Calculated properties

HSE06 on r2SCAN+rVV10 geometries predicts that a substrate-free ZrO2 film with a thickness of 2 cation layers, cut parallel to the (010) plane of the polar Pca21 crystal (polar axis c, with 2 H2O taken up on each face per 27 Å² cell) (remark: the same calculation in r2SCAN+rVV10 missed its lab check; the bare film is only metastable) has an E_ads per H2O on the clean slab (negative if exothermic) of -1.360 eV.
LDA on r2SCAN+rVV10 geometries gives a free-standing (001) slab of tetragonal (P42/nmc) Hf0.5Zr0.5O2 with 6 cation layers (indexed on a 3.6 × 3.6 × 5.2 Å cell, Hf and Zr in alternate planes, with 2 HF taken up on each face per 26 Å² cell) (remark: not checked against measurements; the bare film is only metastable; it may have no barrier to the lower form; only metastable) an E_ads per HF on the clean slab (negative if exothermic) of -2.053 eV.